DFT results

1. a 4-layer stack of GaS in AbbA BccB AbbA BaaB stacking, sites lettered from the bottom, anions in capitals: r2SCAN+rVV10 (remark: not checked against measurements) calculated energy band gap 2.08 eV
2. bilayer of GaSe-type Ga2SSe (Se-Ga-Ga-S from the bottom) on HfS2 in AbC AbbA stacking, site letters run upward, cations lowercase and anions uppercase, layers constrained to equal in-plane lattice constants: r2SCAN+rVV10 (remark: not checked against measurements) calculated energy band gap 1.03 eV
3. cation-codoped polar orthorhombic ZrO2 containing Zn (3.12% of cation sites) and Mo (3.12% of cation sites), all stresses relaxed to zero, one SQS model Zr30ZnMoO64, homogeneous (not domain-wall) switching with polar and spacer layers swapped: HSE06 on r2SCAN+rVV10 geometries (remark: the band's highest image may be no saddle; another path to the same state is lower) calculated energy band gap (at the transition state) 3.61 eV
4. (Zn, Ti) co-doped layered hexagonal GaN with 16.7% Zn and 16.7% Ti on the cation sites, layers held flat, in-plane cell vectors of the wurtzite phase's (0001) plane scaled by +2% biaxial strain, one special quasi-random Ga32Zn8Ti8N48 cell: HSE06 on r2SCAN+rVV10 geometries (remark: this method missed its lab check) calculated energy band gap (counting any defect levels) 2.16 eV
5. bilayer of GaSe-type GaInTe2 (Te-Ga-In-Te from the bottom) in AbbA BccB stacking, site order: bottom to top, uppercase = anion: rev-vdW-DF2 (remark: not checked against measurements) calculated energy band gap 0.76 eV
6. (Ca, Nb) co-doped layered hexagonal GaN with 25% Ca and 12.5% Nb on the cation sites, layers held flat, cell and ions relaxed to zero stress, single Ga30Ca12Nb6N48 SQS cell: PBEsol (remark: the same calculation in HSE06 missed its lab check) calculated energy band gap (counting any defect levels) 1.11 eV
7. antipolar Pbca-ZrO2 with 6.25% of the host cations replaced by lanthanum and 1.56% of the oxygen sites left vacant to compensate, epitaxial constraint: polar phase (001), biaxial strain +2%, orientation of lowest energy for this phase, 1 SQS, Zr30La2O63: HSE06 on r2SCAN+rVV10 geometries (remark: not checked against measurements) calculated energy band gap (counting any defect levels) 5.08 eV
8. Si,Ce co-doped antipolar orthorhombic Pbca HfO2 with 6.25% Si and 6.25% Ce on the cation sites, cell and ions relaxed to zero stress, single Hf28Si2Ce2O64 SQS cell: HSE06 on r2SCAN+rVV10 geometries (remark: not checked against measurements) calculated energy band gap (counting any defect levels) 3.80 eV